Simulation summary

ωB97M-V/SMD//B3LYP-D4 predicts that the oxidative attack of H2O2 on the Si–Ge bond of the Si(GeH3)(OH)2–GeH3 cluster model of SiGe in water (one-step oxidation at an etchant concentration of 1 mol/L, without further explicit waters) (remark: this method missed its lab check) has an electronic energy of the reactant complex relative to the separated reactants of -23.2 kJ/mol, an electronic energy of the transition state relative to the separated reactants (Si-O forms, Ge-O forms, Si-Ge breaks, O-O breaks and H transfer) of 89.4 kJ/mol and an electronic energy of the product complex relative to the separated reactants of -508.4 kJ/mol.
ωB97M-V/SMD//B3LYP-D4 gives the Ge-O bond-breaking reaction in wet etching of Ge silicate by aqueous HF (cluster model GeF3-OSi(OH)3) (3 extra explicit H2O, [etchant] = 1 M, associative pathway) (remark: this method missed its lab check) an electronic energy of the reactant complex relative to the separated reactants of -41.4 kJ/mol, an electronic energy of the first intermediate relative to the separated reactants (adduct) of -85.7 kJ/mol, an electronic energy of the second transition state relative to the separated reactants (Ge-F forms and H transfer) of -75.8 kJ/mol, an electronic energy of the second intermediate relative to the separated reactants (adduct) of -124.7 kJ/mol, an electronic energy of the third transition state relative to the separated reactants (H transfer) of -122.1 kJ/mol and an electronic energy of the third intermediate relative to the separated reactants (adduct) of -124.3 kJ/mol.
ωB97M-V/SMD//B3LYP-D4 predicts that the aqueous cleavage of the Sn-O bond of Sn(CH3)(OH)2-OSn(OH)2CH3 (a cluster model of a tin-oxo resist) by acetic acid (1 M etchant, 3 more waters treated explicitly, bond from the metal to the incoming group forms first) (remark: this method missed its lab check; includes the metal's uptake of water; the metal may hold too few waters; forms with a further bridge, which can be much lower, were left out) has an electronic energy of the reactant complex relative to the separated reactants of -91.3 kJ/mol.
ωB97M-V/SMD//B3LYP-D4 predicts that the oxidation by aqueous H2SO5 of the Si-Si bond at a (100)-like SiHF-Si edge site of the H-terminated Si10 cage model of silicon (3 extra waters included explicitly, relative to the preassociated etchant at 1 M, multistep oxidation path) (remark: this method missed its lab check) has an electronic energy of the reactant complex relative to the separated reactants of -29.0 kJ/mol, an electronic energy of the first transition state relative to the separated reactants (Si-O forms and H transfer) of 34.4 kJ/mol, an electronic energy of the intermediate relative to the separated reactants (adduct) of 28.5 kJ/mol, an electronic energy of the second transition state relative to the separated reactants (Si-O forms, Si-Si breaks, O-O breaks and H transfer) of 32.8 kJ/mol and an electronic energy of the product complex relative to the separated reactants of -544.9 kJ/mol.
ωB97M-V/SMD//B3LYP-D4 predicts that SiH2(GeH3)-H + H2O2 + F⁻ in water, oxidation at the Si-H bond (cluster model of SiGe) (3 extra waters included explicitly, relative to the preassociated etchant at 1 M, multistep oxidation path) (remark: this method missed its lab check) has an electronic energy of the reactant complex relative to the separated reactants of -18.1 kJ/mol, an electronic energy of the first transition state relative to the separated reactants (Si-O forms and 2 H transfers) of 37.6 kJ/mol, an electronic energy of the intermediate relative to the separated reactants (adduct) of 28.0 kJ/mol, an electronic energy of the second transition state relative to the separated reactants (H-O forms, Si-H breaks, O-O breaks and H transfer) of 93.4 kJ/mol and an electronic energy of the product complex relative to the separated reactants of -449.7 kJ/mol.
ωB97M-V/SMD//B3LYP-D4 predicts that Si-O scission by HF2⁻(aq) in Si(CH2CH2CF3)(CH3)2-OSiH3 (silylated oxide/low-k cluster model) (3 extra explicit H2O, [etchant] = 1 M, associative pathway) (remark: this method missed its lab check) has an electronic energy of the reactant complex relative to the separated reactants of -28.3 kJ/mol, an electronic energy of the first transition state relative to the separated reactants (Si-F forms and 2 H transfers) of 20.7 kJ/mol, an electronic energy of the intermediate relative to the separated reactants (adduct) of 5.0 kJ/mol, an electronic energy of the second transition state relative to the separated reactants (Si-O breaks and H transfer) of 16.7 kJ/mol and an electronic energy of the product complex relative to the separated reactants of -36.2 kJ/mol.
ωB97M-V/SMD//B3LYP-D4 gives the wet-etch step in which aqueous HF2⁻ breaks the Zr-O bond of the ZrO2 cluster model Zr(OH)3-OZr(OH)3 (1 M etchant, 2 more waters treated explicitly, bond from the metal to the incoming group forms first) (remark: this method missed its lab check; includes the metal's uptake of water; the metal may hold too few waters; forms with a further bridge, which can be much lower, were left out) an electronic energy of the reactant complex relative to the separated reactants of -112.2 kJ/mol, an electronic energy of the first transition state relative to the separated reactants (Zr-F forms) of -104.2 kJ/mol, an electronic energy of the first intermediate relative to the separated reactants (with the bond whole and a new group other than water on the metal) of -174.4 kJ/mol, an electronic energy of the second transition state relative to the separated reactants (Zr-F forms) of -152.0 kJ/mol, an electronic energy of the second intermediate relative to the separated reactants (with the bond whole and a new group other than water on the metal) of -215.9 kJ/mol and an electronic energy of the third transition state relative to the separated reactants (H transfer) of -158.9 kJ/mol.
ωB97M-V/SMD//B3LYP-D4 predicts that the aqueous cleavage of the Si-O bond of Si(OH)2-O in the ring Si(OH)2O(SiH2O) (a cluster model of strained SiO2) by two HF (3 additional explicit water molecules, 1 M preassociated etchant, associative pathway) (remark: this method missed its lab check) has an electronic energy of the reactant complex relative to the separated reactants of -41.6 kJ/mol, an electronic energy of the first transition state relative to the separated reactants (Si-F forms and 4 H transfers) of -23.3 kJ/mol, an electronic energy of the intermediate relative to the separated reactants (adduct) of -75.1 kJ/mol, an electronic energy of the second transition state relative to the separated reactants (Si-O breaks and 3 H transfers) of -65.3 kJ/mol and an electronic energy of the product complex relative to the separated reactants of -159.5 kJ/mol.
ωB97M-V/SMD//B3LYP-D4 gives the breaking of the Si-N bond of the SiN_x model cluster Si(NH2)2F-N(SiH3)2 by the H3PO4/H3O⁺ pair in water (3 additional explicit water molecules, 1 M preassociated etchant, associative pathway) (remark: this method missed its lab check) an electronic energy of the reactant complex relative to the separated reactants of -77.5 kJ/mol, an electronic energy of the first intermediate relative to the separated reactants (adduct) of -115.7 kJ/mol, an electronic energy of the second transition state relative to the separated reactants (H transfer) of -108.4 kJ/mol, an electronic energy of the second intermediate relative to the separated reactants (adduct) of -155.8 kJ/mol, an electronic energy of the third intermediate relative to the separated reactants (adduct) of -185.3 kJ/mol and an electronic energy of the fourth transition state relative to the separated reactants (H transfer) of -169.8 kJ/mol.
ωB97M-V/SMD//B3LYP-D4 gives the aqueous cleavage of the Ge-Si bond of Ge(OH)2-Si on an edge of a ten-atom cage cut from silicon and capped with H, as on a (100) face, with Si elsewhere (a cluster model of SiGe) by F⁻ (3 extra explicit H2O, [etchant] = 1 M, associative pathway) (remark: this method missed its lab check) an electronic energy of the reactant complex relative to the separated reactants of -59.8 kJ/mol, an electronic energy of the first transition state relative to the separated reactants (Ge-F forms) of -39.8 kJ/mol, an electronic energy of the first intermediate relative to the separated reactants (adduct) of -46.4 kJ/mol, an electronic energy of the second intermediate relative to the separated reactants (with the bond broken and a new group on the center) of 24.7 kJ/mol, an electronic energy of the third transition state relative to the separated reactants (H transfer) of 56.6 kJ/mol and an electronic energy of the product complex relative to the separated reactants of -21.2 kJ/mol.
ωB97M-V/SMD//B3LYP-D4 gives the aqueous oxidation of the Si-H bond of Si(OSiH3)(SiH3)2-H (a cluster model of silicon's native oxide) by peracetic acid with HF (3 extra waters included explicitly, relative to the preassociated etchant at 1 M, multistep oxidation path) (remark: this method missed its lab check) an electronic energy of the reactant complex relative to the separated reactants of -31.5 kJ/mol, an electronic energy of the first transition state relative to the separated reactants (Si-O forms and 3 H transfers) of 17.2 kJ/mol, an electronic energy of the intermediate relative to the separated reactants (adduct) of 8.9 kJ/mol, an electronic energy of the second transition state relative to the separated reactants (H-O forms, Si-H breaks, O-O breaks and 3 H transfers) of 50.3 kJ/mol and an electronic energy of the product complex relative to the separated reactants of -491.9 kJ/mol.
ωB97M-V/SMD//B3LYP-D4 gives the aqueous oxidation of the Si-Si bond of SiH(OSiH3)2-SiH3 (a cluster model of silicon's native oxide) by peracetic acid with HF (3 extra waters included explicitly, relative to the preassociated etchant at 1 M, multistep oxidation path) (remark: this method missed its lab check) an electronic energy of the reactant complex relative to the separated reactants of -31.4 kJ/mol, an electronic energy of the first transition state relative to the separated reactants (Si-O forms and 3 H transfers) of 5.5 kJ/mol, an electronic energy of the intermediate relative to the separated reactants (adduct) of 0.4 kJ/mol, an electronic energy of the second transition state relative to the separated reactants (Si-O forms, Si-Si breaks, O-O breaks and H transfer) of 29.8 kJ/mol and an electronic energy of the product complex relative to the separated reactants of -596.1 kJ/mol.